{"compound": "monoclinic Ga2O3", "system": "Cl_O-C_O complex, charge 0, spin 1/2, on the O site with 3 Ga at a mean 1.91 Å and the O site with 4 Ga at a mean 2.01 Å, about Cs symmetry, nucleus: Ga with 4 O at 1.95 to 2.14 Å, 1 C at 1.97 Å and 1 Cl at 2.48 Å, 1.97 Å from the atom with the most spin, mean of 2 alike", "method": "r²SCAN on HSE06 geometries", "remark": "this charge is never the stable one; the isotropic part lacks core polarization; in a test radical the isotropic part was over 25% off the all-electron value", "isotropic ⁶⁹Ga hyperfine coupling a [MHz]": -94.5, "axial ⁶⁹Ga hyperfine coupling b (A∥ = a + 2b) [MHz]": 4.44}
{"compound": "Mo((CH3)3CN)2(N(CH3)2)2* → Mo((CH3)3CN)2(N(CH3)2)* + N(CH3)2* on Mo(110) at an Si precoverage of 11.4 nm⁻²", "system": "simulation cell of 1.75 nm² in the surface plane", "method": "harmonic transition-state theory on optB88-vdW//rev-vdW-DF2", "remark": "the same calculation in rev-vdW-DF2 missed its lab check on clean surfaces' barriers; the surface itself rearranges; may be too fast, as any rise to the separated fragments isn't counted", "log10 of the forward rate constant in s⁻¹ (200 °C)": 6.4, "log10 of the forward rate constant in s⁻¹ (300 °C)": 7.7, "log10 of the forward rate constant in s⁻¹ (400 °C)": 8.6, "log10 of the reaction probability per collision from the gas (300 °C)": 0.0}
{"compound": "HBr on the bare Ge(111) (2×2) adatom–rest-atom surface", "system": "coverage 0.60 per nm², reacted: split into Br (on Ge) and H (on Ge), 1 Br-H bond opened", "method": "rev-vdW-DF2//r²SCAN+rVV10", "remark": "the same calculation in r2SCAN+rVV10 missed its lab check; other products may be lower", "reactive adsorption energy from the gas (negative if exothermic) [eV]": -1.60}
{"compound": "the reaction cyclo[C(CH3)(SiCl2)CHCHCHCH]* → cyclo[C(CH3)(SiCl)CHCHCHCH]* + Cl* on Si-terminated ZrSi2(021) (axes c < a < b)", "method": "harmonic transition-state theory on r²SCAN+rVV10//rev-vdW-DF2", "remark": "the same calculation in rev-vdW-DF2 missed its lab check on barriers", "log10 of the forward rate constant in s⁻¹ (200 °C)": 7.0, "log10 of the forward rate constant in s⁻¹ (300 °C)": 7.9, "log10 of the forward rate constant in s⁻¹ (400 °C)": 8.6, "log10 of the backward rate constant in s⁻¹ (300 °C, per site at unit coverages)": 2.9}
{"compound": "beta-Si3N4", "system": "Ti_Si-C_Si complex, total magnetic moment 1 μB for q = +1 and 0 μB for q = 0, metastable configuration at q = 0", "method": "HSE06 + one-dimensional multiphonon theory", "remark": "from an extrapolated curve; such values missed their lab check badly, and real capture can be far faster", "direct multiphonon capture cross-section at 300 K (hole capture at charge 0) [cm²]": 8.6e-15, "direct multiphonon capture cross-section at 150 K (hole capture at charge 0) [cm²]": 1.2e-14, "direct multiphonon capture cross-section at 450 K (hole capture at charge 0) [cm²]": 7.2e-15, "direct multiphonon capture coefficient at 300 K (hole capture at charge 0) [cm³/s]": 9.9e-08, "activation energy of the capture cross-section near 300 K (hole capture at charge 0) [eV]": -0.01}
{"compound": "TaN", "space_group": "P-6m2", "system": "cleavage through a sheet of Cl on N sites in the (10-10) plane, WC-type structure, 2.95 Cl per nm² or 1 per 4 primitive cells of the plane, neutral cell, cut between atomic planes 1.70 Å apart, with N outermost on one side and Ta on the other, with Cl on the relaxed surface after cleaving, on the side cut with N outermost", "method": "DFT-r2SCAN", "remark": "r2SCAN probably overstates the clean faces' magnetism", "Bader charge of Cl [e]": -0.67, "shortest Cl-Ta distance [Å]": 2.608, "height of Cl above the outermost host atom [Å]": 0.83}
{"compound": "monoclinic HfO2", "space_group": "P21/c", "system": "Tc on Hf's site, charge +2, spin 1/2, about C1 symmetry, nucleus: Hf with 7 O at 2.02 to 2.27 Å, 3.32 Å from the atom with the most spin", "method": "r²SCAN on HSE06 geometries", "remark": "hardly checked against measurements for such a metal; the isotropic part lacks core polarization", "isotropic ¹⁷⁷Hf hyperfine coupling a [MHz]": 8.42, "axial ¹⁷⁷Hf hyperfine coupling b (A∥ = a + 2b) [MHz]": 0.70}
{"compound": "theta-Al2O3", "system": "H_i-Ga_Al complex, charge -1, C1 symmetry, local vibrational mode: the highest of 3, an asymmetric Al-H-Al stretch", "method": "RPBE at r²SCAN's lattice", "harmonic wavenumber [cm-1]": 2041}
{"compound": "a-SiO_x with x = 1.75 (simulation cell: Si40O70)", "system": "reaction Si-O + H2 → Si-H + H-O of one molecule with one Si-O bond, at one 1.63 Å bond picked as typical, with the attacked Si bonded to 3 O and 1 Si, and the leaving O to 2 Si at an angle of 144° to the bond, with the molecule beside it, before it reacts", "method": "r²SCAN+rVV10", "remark": "the glass is a bond-switching model", "distance from the attacked Si to the leaving O [Å]": 1.63, "distance from the attacked Si to the molecule's attacking H [Å]": 4.11, "distance from the molecule's attacking H to the transferred H [Å]": 0.75, "distance from the leaving O to the transferred H [Å]": 3.69}
{"compound": "6-coordinate surface site on α-AlF3(01-12)", "system": "reaction AlBr* + F* + HBr(g) → AlBr2* + HF(g) at a top Al atom (originally bonded to 6 F), lateral cell area of 1.92 nm²", "method": "r²SCAN+rVV10", "remark": "not checked against measurements; a state may be metastable", "reaction energy of the ligand's uptake [eV]": 0.90}
{"compound": "the reactant complex of the gas-phase abstraction Co(acac)2 + OH → Co(CH3C(O)CHC(CH2)O)(acac) + H2O", "system": "quintet; acac: acetylacetonate", "method": "PW6B95-D3(BJ)//ωB97X-D3(BJ)", "remark": "not checked against measurements", "enthalpy at 298 K relative to the separated reactants [kJ/mol]": -63.4}
{"compound": "low-quartz SiO2 (0001) surface covered with geminal silanols at 9.7 OH groups per nm²", "system": "etch step (*O)SiF3 + HCl(g) + NH3(g) → *OH + NH3(g) + SiClF3(g) (HCl breaking the last Si-O back bond, with NH3 as the proton's relay; once the site has reacted with 1 HF), periodic slab with a lateral area of 1.44 nm²", "method": "r²SCAN+rVV10", "remark": "this method missed its lab check on barriers; a barrierless path may exist; a higher saddle may lie on the way; a proton is already shared or passed in the adsorbed state; the saddle covers only a later part of the step", "activation barrier (from the adsorbed state) [eV]": 1.57, "overall barrier (largest rise from any state to a later one, desorption included) [eV]": 1.83}